Relaxed structures from a DFT study of the reaction Si2H6(g) + H* → SiH3* + SiH4(g) (exchange with a surface group; the molecule's Si atom gives one of its own H atoms to the leaving group, and takes the surface's) at a surface Sn atom next to Ge on H-covered Ge(001)-2×1

They can include metastable forms and reference structures, such as a clean host or a free molecule. Learned potentials proposed many of the starting structures, and made any amorphous part.

A slab (Ge111H54Si2Sn), relaxed in r2SCAN+rVV10 with the first 64 atoms held:
168
Lattice="16.001 0 0 0 16.001 0 0 0 27.5" pbc="T T F"
H 2 0.829 6
H 6 0.829 6
H 10.001 0.829 6
H 14.001 0.829 6
H 2 3.171 6
H 6 3.171 6
H 10.001 3.171 6
H 14.001 3.171 6
H 2 4.829 6
H 6 4.829 6
H 10.001 4.829 6
H 14.001 4.829 6
H 2 7.171 6
H 6 7.171 6
H 10.001 7.171 6
H 14.001 7.171 6
H 2 8.83 6
H 6 8.83 6
H 10.001 8.83 6
H 14.001 8.83 6
H 2 11.172 6
H 6 11.172 6
H 10.001 11.172 6
H 14.001 11.172 6
H 2 12.83 6
H 6 12.83 6
H 10.001 12.83 6
H 14.001 12.83 6
H 2 15.172 6
H 6 15.172 6
H 10.001 15.172 6
H 14.001 15.172 6
Ge 2 2 7
Ge 6 2 7
Ge 10.001 2 7
Ge 14.001 2 7
Ge 2 6 7
Ge 6 6 7
Ge 10.001 6 7
Ge 14.001 6 7
Ge 2 10.001 7
Ge 6 10.001 7
Ge 10.001 10.001 7
Ge 14.001 10.001 7
Ge 2 14.001 7
Ge 6 14.001 7
Ge 10.001 14.001 7
Ge 14.001 14.001 7
Ge 0 2 8.414
Ge 4 2 8.414
Ge 8.001 2 8.414
Ge 12.001 2 8.414
Ge 0 6 8.414
Ge 4 6 8.414
Ge 8.001 6 8.414
Ge 12.001 6 8.414
Ge 0 10.001 8.414
Ge 4 10.001 8.414
Ge 8.001 10.001 8.414
Ge 12.001 10.001 8.414
Ge 0 14.001 8.414
Ge 4 14.001 8.414
Ge 8.001 14.001 8.414
Ge 12.001 14.001 8.414
Ge 4.031 0 9.822
Ge 7.969 0 9.822
Ge 12.035 0 9.819
Ge 15.971 0 9.821
Ge 4.031 3.999 9.82
Ge 7.972 4.002 9.826
Ge 12.029 4 9.821
Ge 15.972 3.998 9.818
Ge 4.033 8 9.827
Ge 7.968 8.001 9.826
Ge 12.026 8 9.828
Ge 15.968 8.001 9.822
Ge 4.031 12.002 9.82
Ge 7.972 12 9.826
Ge 12.029 12.001 9.821
Ge 15.972 12.003 9.818
Ge 2.001 0 11.149
Ge 10.004 0 11.142
Ge 2 3.998 11.147
Ge 2 12.003 11.147
Ge 10.003 4.008 11.159
Ge 1.999 8.001 11.15
Ge 9.993 8 11.164
Ge 10.003 11.993 11.159
Ge 5.998 0 11.32
Ge 14.003 0 11.317
Ge 5.997 3.997 11.318
Ge 14.003 3.992 11.307
Ge 6.003 8.001 11.331
Ge 13.999 8 11.319
Ge 5.997 12.004 11.318
Ge 14.004 12.008 11.307
Ge 2.001 2 12.512
Ge 10.004 1.998 12.508
Ge 1.998 5.997 12.51
Ge 9.994 6.005 12.539
Ge 1.998 10.004 12.51
Ge 9.995 9.996 12.538
Ge 2.001 14.001 12.512
Ge 10.004 14.003 12.508
Ge 5.999 1.998 12.784
Ge 14.003 1.999 12.777
Ge 5.989 5.99 12.786
Ge 14.003 5.985 12.764
Ge 5.989 10.011 12.786
Ge 14.004 10.015 12.764
Ge 6 14.003 12.784
Ge 14.003 14.002 12.777
Ge 0.117 1.999 14.07
Ge 3.881 2 14.075
Ge 8.122 1.98 14.066
Ge 11.887 1.997 14.066
Ge 8.094 5.932 14.086
Ge 0.109 5.991 14.059
Ge 3.873 5.994 14.078
Ge 11.905 5.99 14.069
Ge 0.109 10.01 14.059
Ge 3.874 10.006 14.078
Ge 11.905 10.01 14.069
Ge 8.094 10.069 14.085
Ge 0.117 14.002 14.069
Ge 3.881 14 14.074
Ge 8.122 14.022 14.066
Ge 11.887 14.003 14.066
Ge 0.75 0 15.331
Ge 3.245 0 15.334
Ge 8.761 0 15.333
Ge 11.255 0 15.332
Ge 0.746 3.999 15.332
Ge 3.241 3.997 15.34
Ge 8.758 3.954 15.337
Ge 11.255 3.993 15.333
Ge 0.718 8 15.31
Ge 3.206 8 15.31
Ge 0.746 12.002 15.332
Ge 3.241 12.004 15.34
Ge 8.758 12.047 15.337
Ge 11.255 12.008 15.333
Ge 11.431 8 15.371
Sn 8.777 8.001 15.526
H 5.949 6.3 16.742
H 5.95 9.701 16.72
H 0.212 -0.001 16.772
H 3.779 0 16.777
H 8.22 0 16.773
H 11.794 0 16.772
H 0.203 4.001 16.772
H 3.776 3.997 16.782
H 8.222 3.962 16.779
H 11.791 3.988 16.775
H 0.194 8 16.756
H 3.688 8 16.774
H 12.11 8 16.751
H 0.204 11.998 16.772
H 3.776 12.005 16.782
H 8.221 12.037 16.779
H 11.791 12.014 16.775
H 8.237 8.001 17.163
Si 5.831 6.835 18.127
Si 5.831 9.185 18.112
H 4.568 6.315 18.714
H 4.568 9.712 18.691
H 6.97 6.308 18.924
H 6.97 9.722 18.902

A slab (Ge111H54Si2Sn), relaxed in r2SCAN+rVV10 with the first 64 atoms held:
168
Lattice="16.001 0 0 0 16.001 0 0 0 27.5" pbc="T T F"
H 2 0.829 6
H 6 0.829 6
H 10.001 0.829 6
H 14.001 0.829 6
H 2 3.171 6
H 6 3.171 6
H 10.001 3.171 6
H 14.001 3.171 6
H 2 4.829 6
H 6 4.829 6
H 10.001 4.829 6
H 14.001 4.829 6
H 2 7.171 6
H 6 7.171 6
H 10.001 7.171 6
H 14.001 7.171 6
H 2 8.83 6
H 6 8.83 6
H 10.001 8.83 6
H 14.001 8.83 6
H 2 11.172 6
H 6 11.172 6
H 10.001 11.172 6
H 14.001 11.172 6
H 2 12.83 6
H 6 12.83 6
H 10.001 12.83 6
H 14.001 12.83 6
H 2 15.172 6
H 6 15.172 6
H 10.001 15.172 6
H 14.001 15.172 6
Ge 2 2 7
Ge 6 2 7
Ge 10.001 2 7
Ge 14.001 2 7
Ge 2 6 7
Ge 6 6 7
Ge 10.001 6 7
Ge 14.001 6 7
Ge 2 10.001 7
Ge 6 10.001 7
Ge 10.001 10.001 7
Ge 14.001 10.001 7
Ge 2 14.001 7
Ge 6 14.001 7
Ge 10.001 14.001 7
Ge 14.001 14.001 7
Ge 0 2 8.414
Ge 4 2 8.414
Ge 8.001 2 8.414
Ge 12.001 2 8.414
Ge 0 6 8.414
Ge 4 6 8.414
Ge 8.001 6 8.414
Ge 12.001 6 8.414
Ge 0 10.001 8.414
Ge 4 10.001 8.414
Ge 8.001 10.001 8.414
Ge 12.001 10.001 8.414
Ge 0 14.001 8.414
Ge 4 14.001 8.414
Ge 8.001 14.001 8.414
Ge 12.001 14.001 8.414
Ge 4.03 0 9.82
Ge 7.969 0 9.82
Ge 12.038 0.001 9.816
Ge 15.972 0 9.821
Ge 4.027 3.997 9.818
Ge 7.973 4.001 9.824
Ge 12.033 4 9.821
Ge 15.971 3.999 9.82
Ge 4.033 8.001 9.826
Ge 7.968 8.002 9.826
Ge 12.025 8.002 9.83
Ge 15.967 8.001 9.824
Ge 4.028 12.002 9.82
Ge 7.973 11.999 9.826
Ge 12.029 11.998 9.825
Ge 15.97 12.001 9.821
Ge 2.001 -0.001 11.15
Ge 10.007 0.003 11.135
Ge 1.999 3.999 11.149
Ge 10.006 4.007 11.155
Ge 1.999 8.001 11.15
Ge 9.992 8.004 11.167
Ge 1.999 12 11.151
Ge 10.002 11.988 11.163
Ge 5.996 0.001 11.315
Ge 14.004 0.001 11.317
Ge 5.994 3.992 11.308
Ge 14.004 3.997 11.315
Ge 6.003 8.004 11.329
Ge 13.998 8.001 11.324
Ge 5.996 12.005 11.314
Ge 14.002 12.001 11.317
Ge 2.001 1.999 12.512
Ge 10.005 1.997 12.505
Ge 1.997 6 12.512
Ge 10.001 6.004 12.532
Ge 1.998 10.001 12.516
Ge 2.002 14 12.514
Ge 10.011 14.008 12.497
Ge 9.988 9.994 12.554
Ge 5.998 1.997 12.779
Ge 14.003 1.999 12.78
Ge 5.985 5.984 12.769
Ge 14.004 5.992 12.778
Ge 5.989 10.015 12.786
Ge 14 10.006 12.783
Ge 5.995 14.005 12.775
Ge 14.004 14.003 12.778
Ge 8.123 14.033 14.04
Ge 0.119 1.999 14.072
Ge 3.882 1.999 14.073
Ge 8.121 1.978 14.06
Ge 11.885 1.997 14.067
Ge 8.09 5.924 14.055
Ge 0.117 5.999 14.072
Ge 3.878 5.997 14.072
Ge 11.897 5.997 14.081
Ge 0.116 10.001 14.073
Ge 3.877 10.003 14.08
Ge 11.893 10.002 14.092
Ge 8.084 10.07 14.104
Ge 0.118 14.002 14.07
Ge 3.883 14 14.077
Ge 11.888 14.006 14.065
Ge 0.752 0 15.333
Ge 3.247 0 15.335
Ge 8.758 -0.001 15.326
Ge 11.251 0 15.331
Ge 0.751 3.999 15.333
Ge 3.246 3.998 15.334
Ge 8.752 3.956 15.324
Ge 11.248 3.992 15.333
Ge 0.752 7.999 15.333
Ge 3.249 7.998 15.335
Ge 0.746 12.002 15.333
Ge 3.24 12.002 15.339
Ge 11.253 12.015 15.337
Ge 8.759 12.071 15.319
Ge 11.389 7.994 15.399
Sn 8.725 7.974 15.531
H 0.214 0 16.775
H 3.783 0.002 16.778
H 11.787 -0.001 16.773
H 0.214 3.997 16.775
H 3.783 4 16.776
H 8.208 3.971 16.763
H 11.776 3.984 16.778
H 0.215 7.997 16.775
H 3.786 7.997 16.777
H 12.064 7.989 16.781
H 6.229 10.085 16.768
H 0.207 12.005 16.774
H 3.766 12.002 16.784
H 11.776 12.033 16.784
H 8.216 12.137 16.758
H 8.21 15.99 16.763
H 8.085 7.875 17.127
H 9.573 10.135 17.892
Si 6.381 10.425 18.209
H 6.004 11.85 18.393
H 5.43 9.585 18.984
Si 8.57 10.074 18.988
H 8.69 8.752 19.652
H 8.907 11.131 19.978

A slab (Ge111H54Si2Sn), relaxed in r2SCAN+rVV10 with the first 64 atoms held:
168
Lattice="16.001 0 0 0 16.001 0 0 0 27.5" pbc="T T F"
H 2 0.829 6
H 6 0.829 6
H 10.001 0.829 6
H 14.001 0.829 6
H 2 3.171 6
H 6 3.171 6
H 10.001 3.171 6
H 14.001 3.171 6
H 2 4.829 6
H 6 4.829 6
H 10.001 4.829 6
H 14.001 4.829 6
H 2 7.171 6
H 6 7.171 6
H 10.001 7.171 6
H 14.001 7.171 6
H 2 8.83 6
H 6 8.83 6
H 10.001 8.83 6
H 14.001 8.83 6
H 2 11.172 6
H 6 11.172 6
H 10.001 11.172 6
H 14.001 11.172 6
H 2 12.83 6
H 6 12.83 6
H 10.001 12.83 6
H 14.001 12.83 6
H 2 15.172 6
H 6 15.172 6
H 10.001 15.172 6
H 14.001 15.172 6
Ge 2 2 7
Ge 6 2 7
Ge 10.001 2 7
Ge 14.001 2 7
Ge 2 6 7
Ge 6 6 7
Ge 10.001 6 7
Ge 14.001 6 7
Ge 2 10.001 7
Ge 6 10.001 7
Ge 10.001 10.001 7
Ge 14.001 10.001 7
Ge 2 14.001 7
Ge 6 14.001 7
Ge 10.001 14.001 7
Ge 14.001 14.001 7
Ge 0 2 8.414
Ge 4 2 8.414
Ge 8.001 2 8.414
Ge 12.001 2 8.414
Ge 0 6 8.414
Ge 4 6 8.414
Ge 8.001 6 8.414
Ge 12.001 6 8.414
Ge 0 10.001 8.414
Ge 4 10.001 8.414
Ge 8.001 10.001 8.414
Ge 12.001 10.001 8.414
Ge 0 14.001 8.414
Ge 4 14.001 8.414
Ge 8.001 14.001 8.414
Ge 12.001 14.001 8.414
Ge 4.032 0 9.821
Ge 7.969 0 9.821
Ge 12.036 0 9.819
Ge 15.971 0 9.821
Ge 4.029 3.998 9.819
Ge 7.973 4.001 9.825
Ge 12.03 4.001 9.823
Ge 15.971 3.999 9.82
Ge 4.033 8 9.826
Ge 7.969 8 9.825
Ge 12.026 8 9.829
Ge 15.967 8 9.823
Ge 4.028 12.003 9.819
Ge 7.973 12 9.824
Ge 12.031 12 9.823
Ge 15.971 12.002 9.82
Ge 2.001 0 11.149
Ge 10.004 -0.001 11.141
Ge 2 3.999 11.148
Ge 1.999 8 11.149
Ge 2 12.001 11.148
Ge 10.003 4.009 11.159
Ge 9.994 8 11.165
Ge 10.003 11.993 11.157
Ge 5.999 0 11.318
Ge 14.003 -0.001 11.318
Ge 5.996 3.994 11.312
Ge 14.004 3.997 11.314
Ge 6.004 8 11.328
Ge 13.999 8 11.323
Ge 5.996 12.008 11.311
Ge 14.004 12.004 11.314
Ge 2.001 2 12.512
Ge 10.004 1.997 12.506
Ge 1.997 5.999 12.511
Ge 9.995 6.004 12.54
Ge 1.998 10.001 12.511
Ge 9.994 9.997 12.536
Ge 2.001 14.001 12.512
Ge 10.004 14.003 12.507
Ge 6 1.998 12.781
Ge 14.004 1.999 12.778
Ge 5.99 5.985 12.777
Ge 14.004 5.992 12.777
Ge 5.988 10.016 12.774
Ge 14.005 10.009 12.776
Ge 6 14.003 12.781
Ge 14.003 14.001 12.779
Ge 0.118 2 14.071
Ge 3.883 1.999 14.073
Ge 8.123 1.979 14.063
Ge 11.886 1.997 14.065
Ge 8.09 5.929 14.081
Ge 0.117 5.998 14.071
Ge 3.878 5.997 14.071
Ge 11.898 5.994 14.08
Ge 0.117 10.003 14.071
Ge 3.878 10.004 14.071
Ge 11.897 10.007 14.076
Ge 8.089 10.073 14.074
Ge 0.118 14.001 14.071
Ge 3.883 14.001 14.072
Ge 8.122 14.022 14.065
Ge 11.886 14.002 14.067
Ge 0.752 0 15.332
Ge 3.247 0 15.333
Ge 8.76 0.001 15.332
Ge 11.254 0 15.331
Ge 0.75 3.999 15.333
Ge 3.245 3.998 15.334
Ge 8.757 3.953 15.337
Ge 11.254 3.989 15.337
Ge 0.751 8 15.329
Ge 3.248 8 15.33
Ge 0.751 12.002 15.333
Ge 3.246 12.002 15.334
Ge 8.756 12.046 15.334
Ge 11.252 12.008 15.337
Ge 11.392 8.003 15.378
Sn 8.726 8.005 15.533
H 12.092 8.006 16.748
H 0.215 -0.001 16.774
H 3.783 0 16.776
H 8.218 0.001 16.771
H 11.793 0.001 16.772
H 0.213 3.998 16.775
H 3.782 4.001 16.776
H 8.216 3.956 16.776
H 11.794 3.971 16.778
H 0.216 8 16.772
H 3.785 8.001 16.772
H 0.213 12.002 16.774
H 3.782 12.001 16.776
H 8.215 12.035 16.775
H 11.788 12.019 16.778
H 8.096 8.015 17.135
H 10.079 6.057 17.916
H 10.346 9.696 18.158
H 12.184 6.501 19.003
Si 10.712 6.653 19.122
Si 10.124 8.903 19.396
H 8.695 9.02 19.782
H 10.255 5.886 20.311
H 10.954 9.489 20.481

A slab (Ge111H50SiSn), relaxed in r2SCAN+rVV10 with the first 64 atoms held:
163
Lattice="16.001 0 0 0 16.001 0 0 0 27.5" pbc="T T F"
H 2 0.829 6
H 6 0.829 6
H 10.001 0.829 6
H 14.001 0.829 6
H 2 3.171 6
H 6 3.171 6
H 10.001 3.171 6
H 14.001 3.171 6
H 2 4.829 6
H 6 4.829 6
H 10.001 4.829 6
H 14.001 4.829 6
H 2 7.171 6
H 6 7.171 6
H 10.001 7.171 6
H 14.001 7.171 6
H 2 8.83 6
H 6 8.83 6
H 10.001 8.83 6
H 14.001 8.83 6
H 2 11.172 6
H 6 11.172 6
H 10.001 11.172 6
H 14.001 11.172 6
H 2 12.83 6
H 6 12.83 6
H 10.001 12.83 6
H 14.001 12.83 6
H 2 15.172 6
H 6 15.172 6
H 10.001 15.172 6
H 14.001 15.172 6
Ge 2 2 7
Ge 6 2 7
Ge 10.001 2 7
Ge 14.001 2 7
Ge 2 6 7
Ge 6 6 7
Ge 10.001 6 7
Ge 14.001 6 7
Ge 2 10.001 7
Ge 6 10.001 7
Ge 10.001 10.001 7
Ge 14.001 10.001 7
Ge 2 14.001 7
Ge 6 14.001 7
Ge 10.001 14.001 7
Ge 14.001 14.001 7
Ge 0 2 8.414
Ge 4 2 8.414
Ge 8.001 2 8.414
Ge 12.001 2 8.414
Ge 0 6 8.414
Ge 4 6 8.414
Ge 8.001 6 8.414
Ge 12.001 6 8.414
Ge 0 10.001 8.414
Ge 4 10.001 8.414
Ge 8.001 10.001 8.414
Ge 12.001 10.001 8.414
Ge 0 14.001 8.414
Ge 4 14.001 8.414
Ge 8.001 14.001 8.414
Ge 12.001 14.001 8.414
Ge 4.031 0 9.821
Ge 7.969 0 9.821
Ge 12.035 0 9.819
Ge 15.971 0 9.822
Ge 4.029 3.998 9.819
Ge 7.973 4.002 9.825
Ge 12.03 4.001 9.824
Ge 15.97 4 9.82
Ge 4.033 8 9.824
Ge 7.969 8.001 9.824
Ge 12.028 8 9.827
Ge 15.968 8.001 9.823
Ge 4.029 12.003 9.819
Ge 7.973 12 9.824
Ge 12.032 12 9.822
Ge 15.971 12.002 9.82
Ge 2.001 0 11.148
Ge 10.004 0 11.142
Ge 1.999 3.999 11.148
Ge 1.999 8.001 11.149
Ge 2 12.001 11.149
Ge 10.003 4.01 11.16
Ge 9.995 8 11.16
Ge 10.005 11.994 11.157
Ge 5.998 0 11.317
Ge 14.002 0 11.319
Ge 5.996 3.994 11.311
Ge 14.003 3.998 11.316
Ge 6.002 8.001 11.325
Ge 13.999 8 11.323
Ge 5.996 12.007 11.311
Ge 14.003 12.003 11.316
Ge 2.001 2 12.511
Ge 10.004 1.998 12.507
Ge 1.997 6 12.51
Ge 9.995 6.009 12.538
Ge 2 10.001 12.512
Ge 10 9.995 12.532
Ge 2.001 14.001 12.512
Ge 10.003 14.004 12.507
Ge 6 1.997 12.779
Ge 14.003 1.999 12.78
Ge 5.99 5.987 12.774
Ge 14.002 5.994 12.779
Ge 5.991 10.014 12.773
Ge 14.003 10.007 12.779
Ge 6 14.003 12.779
Ge 14.003 14.001 12.78
Ge 0.119 2 14.07
Ge 3.883 1.999 14.071
Ge 8.12 1.98 14.062
Ge 11.885 1.997 14.068
Ge 8.091 5.944 14.074
Ge 0.117 5.999 14.071
Ge 3.879 5.997 14.069
Ge 11.894 5.998 14.082
Ge 0.118 10.002 14.071
Ge 3.881 10.003 14.072
Ge 11.894 10.002 14.081
Ge 8.096 10.058 14.065
Ge 0.119 14.001 14.071
Ge 3.883 14.001 14.071
Ge 8.12 14.022 14.063
Ge 11.885 14.003 14.068
Ge 0.753 0 15.332
Ge 3.248 0 15.332
Ge 8.757 0.001 15.331
Ge 11.251 0 15.332
Ge 0.752 3.999 15.332
Ge 3.247 3.998 15.332
Ge 8.75 3.961 15.326
Ge 11.247 3.993 15.333
Ge 0.752 8 15.329
Ge 3.249 7.999 15.329
Ge 0.752 12.001 15.333
Ge 3.248 12.002 15.334
Ge 8.75 12.038 15.323
Ge 11.246 12.007 15.333
Ge 11.379 8 15.39
Sn 8.71 8.005 15.567
H 0.216 -0.001 16.774
H 3.784 0 16.774
H 8.215 0.001 16.77
H 11.788 0 16.774
H 0.216 3.998 16.774
H 3.784 4.002 16.774
H 8.214 3.966 16.769
H 11.776 3.985 16.777
H 0.219 8 16.772
H 3.784 7.997 16.772
H 12.063 8.002 16.769
H 0.216 12.001 16.774
H 3.784 12.001 16.776
H 8.211 12.022 16.765
H 11.775 12.015 16.778
Si 7.694 8.081 17.934
H 6.486 8.944 17.909
H 7.309 6.717 18.371
H 8.671 8.646 18.898
